Q: What does r2SCAN give for the complex formed by an As dopant on a Si site and a Mg dopant on a Si site in 4H-SiC (space group P6₃mc) (4H polytype, -1 charge state, Si site with 4 C neighbors at 1.88–1.89 Å)?
A: The Bader charge of C (one atom 3.5 Å from the defect's centre) is -2.76 e, the Bader charge of Si (mean over 3 atoms 4.1 Å from the defect's centre) is 2.75 e and the Bader charge of Si (one atom 4.6 Å from the defect's centre) is 2.75 e.

Q: What does r²SCAN ΔSCF on r²SCAN+rVV10 geometries give for a Cl atom (bonded to 2 Zr of the surface) of reacted WCl6 (split into Cl5W (on O and Zr) and Cl (on Zr)) on bare monoclinic-phase ZrO₂ (1̄11) substrate (adsorbed at a surface density of 0.75 × 10¹⁴ per cm²) (remark: not checked against measurements; other products may be lower)?
A: The core-level Cl 2p3/2 binding-energy shift (relative to Cl bonded to W in gaseous WCl6) is -2.64 eV, the initial-state part of the Cl 2p3/2 shift (relative to Cl bonded to W in gaseous WCl6) is -1.88 eV and the final-state (screening) part of the Cl 2p3/2 shift (relative to Cl bonded to W in gaseous WCl6) is -0.76 eV.

Task: estimate the LAK with a full core hole on r²SCAN geometries result for an O atom (neighbours Ga at 1.97 Å (which has 6 O), In at 2.06 Å (5 O), In at 2.22 Å (6 O), Ga at 2.30 Å (5 O); 2.05 Å from the defect) at an O vacancy (charge +2; the missing O was bonded to 2 In and 1 Ga; nearest metals In at 2.2 Å, In at 2.2 Å, Ga at 2.9 Å, In at 3.1 Å and Ga at 3.2 Å) in non-crystalline In-Ga oxide of metal composition In:Ga = 2:1 (remark: such values missed their lab check; a learned potential made the glass).
Answer: shift of the onset of the O K-edge absorption (relative to the same atom without the defect) -1.02 eV and shift of the centroid of the O K-edge absorption (relative to the same atom without the defect) -0.51 eV

Task: estimate the HSE06 result for Tc on In's site in bixbyite In2O3 (space group Ia-3) (charge +2, spin 1, on the In site with 6 O at a mean 2.19 Å, about C2 symmetry, nucleus: O with 1 Tc at 1.90 Å and 3 In at 2.33 to 2.37 Å, 1.9 Å from the atom with the most spin, mean of 2 alike).
Answer: principal ¹⁷O hyperfine value (smallest in size) 0.02 MHz, principal ¹⁷O hyperfine value (middle in size) 8.38 MHz, principal ¹⁷O hyperfine value (largest in size) -13.7 MHz and core-polarization part of the isotropic ¹⁷O hyperfine coupling 2.74 MHz

Task: estimate the r2SCAN result for an O atom (bonded to 3 In and 1 Zn; 2.65 Å from the defect) at an O vacancy holding one H (charge -1; as H on metal; the missing O was bonded to 3 In and 1 Ga; nearest metals Ga at 2.0 Å, In at 2.3 Å, In at 2.3 Å, In at 2.4 Å and Ga at 2.8 Å) in non-crystalline In–Ga–Zn oxide with [In]:[Ga]:[Zn] = 2:3:1 (remark: such values missed their lab check; a learned potential made the glass; it may ionize in a larger cell; metals trap two of the electrons, and in HSE06 such forms are almost never as stable as charge +1; includes a lasting rearrangement of the glass).
Answer: quadrupole coupling C_Q of ¹⁷O -3.90 MHz and field-gradient asymmetry η 0.19

Q: What does r2SCAN give for C_Si at the coincidence-site-lattice interface between Si-terminated NiSi₂(111) and N-terminated TiN(111) (one solute atom per 0.88 nm², with TiN strained -2.8% and -2.8% to fit a 7:12 surface-cell match at 10.9° rotation) (remark: not checked against measurements; an idealized interface, with no sites tried inside the TiN; the fracture surfaces are metastable; the conductor would break within itself first)?
A: The free-surface segregation energy from its most stable form, off the lattice sites beside an empty Si site, in bulk NiSi2 (negative if bound) (solute on the NiSi2 fracture surface) is -2.62 eV.

Task: estimate the ωB97X-D3(BJ) result for gaseous TeCl(NEt2) (name: chloro(diethylamido)tellurium).
Answer: Te-Cl distance 2.368 Å, Te-N distance 1.957 Å and Cl-Te-N angle 102 degrees

Task: estimate the HISS result for an In dopant on a Hf site in HfO₂ (space group Pca2₁) (μ_tot(q = -1) = 0 μB, μ_tot(q = -2) = 1 μB) (remark: one charge is never the lowest (negative U); from an extrapolated curve; such barriers missed their lab check, and real ones can be far lower).
Answer: classical capture barrier from the configuration-coordinate curves (electron capture at charge -1) 0.26 eV and Marcus capture barrier (electron capture at charge -1) 0.28 eV

Task: estimate the optB88-vdW//rev-vdW-DF2 result for the reaction Ru(PhEt)(chd)* → Ru(chd)* + PhEt* on Ru(10-15) precovered with 1.2 PhEt per nm² (1.69 nm² cell, PhEt: ethylbenzene, chd: 1,3-cyclohexadiene) (remark: the same calculation in rev-vdW-DF2 missed its lab check on clean surfaces' barriers; an adsorbate's ring lies on the surface, and has nearly left its metal; the saddle has no imaginary mode on a rigid slab).
Answer: activation barrier from the adsorbed reactant 0.44 eV

Task: estimate the r²SCAN on HSE06 geometries result for the complex formed by a Ge dopant on a Si site and a Sn dopant on a Si site in low quartz (SiO₂) (charge -1, spin 1/2, about C1 symmetry, nucleus: O with 1 Ge at 1.71 Å and 1 Sn at 2.08 Å, 2.08 Å from the atom with the most spin) (remark: a lower, rearranged state exists).
Answer: net spin on the atom (in its Voronoi cell) 0.234 electrons

Q: What does rev-vdW-DF2 give for the reaction ZrCpCl* → Zr(Cp)* + Cl* on Si-terminated ZrSi2(021) (axes c < a < b) (remark: this method puts whole depositions too far uphill)?
A: The reaction energy (each species adsorbed separately) is -0.16 eV.

Task: estimate the r²SCAN-D4//ωB97X-D3(BJ) result for the gas-phase ion-pair formation e⁻ + ScEt2(OH) → ScEt(OH)⁺ + C2H5⁻ + e⁻ (remark: not checked against measurements).
Answer: thermochemical threshold energy at 0 K 8.60 eV